DFT results

| crystal | case | method | remark | energy relative to the polar form [meV per 5-atom cell] |
|---|---|---|---|---|
| α-In₂Se₃-type monolayer Al₂SSe₂ (S-Al-Se-Al-Se, bottom to top) | polarization-flipped form, relaxed in-plane lattice, relative to polar (tetrahedral site at bottom) | DFT (PBEsol) | not checked against measurements | 54.51 |